Calculated properties

We ran r2SCAN+U on Cu2CoSiO5 in C2/m and found that its mean Cu Bader volume is 11.5 Å³, its mean Co Bader volume is 9.6 Å³, its mean Si Bader volume is 2.9 Å³ and its mean O Bader volume is 13.4 Å³.

Experiment gives CsWCl6 (C2/c) a density of 3.82 g/cm³ (single crystal). We ran r2SCAN+U+rVV10 on CsWCl6 in C2/c and found that its rigidity modulus is 8.2 GPa, its elastic modulus (E) is 20.7 GPa, its Poisson ratio is 0.27, its mass per unit volume is 3.95 g/cc, its bulk modulus is 14.7 GPa and its A_U is 0.33.

We ran r2SCAN on tetragonal ScTaFe2 in P4/mmm, no. 123 and found that its mean atomic volume is 14.6 Å³/atom.

When orthorhombic CaScPd2Al4 in Amm2, no. 38 is calculated with r2SCAN, the L* value is 79, the a* is -1, the CIE 1976 b* coordinate is 1 and the C*_ab is 1.

We ran r2SCAN on tetragonal ScTi2Ni9 in P4/mmm, no. 123 (remark: metallic, and in good metals electrons carry most of the heat) and found that its ratio of bulk to shear moduli (K/G) is 2.10, its longitudinal acoustic velocity is 6.33 km/s, its shear-wave speed c_s is 3.42 km/s, its average elastic wave velocity v_m is 3.81 km/s, its Debye temperature (Θ_D) is 500 K and its κ_L,min is 1.4 W m-1 K-1.

When Mn2FeNbO6 in R3 is calculated with r2SCAN+U, the electron effective mass for density of states calculations is 31 m0, the conduction-band effective DOS at 300 K is 4.2e+21 per cm³, the splitting between the lowest CB and the next like-spin CB is 0.00 eV, the hole effective mass m_h* is 11 m0, the hole density-of-states effective mass is 16 m0 and the valence-band effective DOS at 300 K is 1.6e+21 per cm³.

When BaZnGaAl2 in I4mm is calculated with r2SCAN, the E_f is -0.38 eV atom⁻¹.

We ran r2SCAN on tetragonal La2Bi2OS4F in P-4m2, no. 115 and found that its La 5d PDOS per atom integrated over occupied states is 1.2, its barycentre of the filled part of the La 5d band referenced to the Fermi energy is -4.97 eV, its La 4f PDOS per atom integrated over occupied states is 0.2, its barycentre of the filled part of the La 4f band referenced to the Fermi energy is -4.13 eV, its Bi 6s PDOS per atom integrated over occupied states is 1.9 and its barycentre of the filled part of the Bi 6s band referenced to the Fermi energy is -11.48 eV.